Computed values

a Mo(110)/spinel-type MgAl2O4(001) stack was studied in r2SCAN+rVV10 with HSE06 band edges, where its electron barrier equals 2.83 eV.

Al2Mg3SnTe8 [P-4] (carriers: electrons) was studied in HSE06 hybrid DFT, where its least vertical distance from the electrons' band to the next, near its edge, in HSE06, up to 5 eV equals 1.14 eV.

trigonal MgBr2(0001) on an orthorhombic Ca3SiO(110) substrate was studied in r2SCAN+rVV10, where its work of separation equals 0.149 J/m², its shortest distance across equals 3.26 Å and its interface dipole equals -0.438 eV.

a trigonal SiO2(10-10)/hexagonal LiO(0001) heterostructure was studied in r2SCAN+rVV10 with HSE06 band edges, where its valence offset (film less substrate) equals -2.15 eV and its conduction offset (film less substrate) equals 1.35 eV.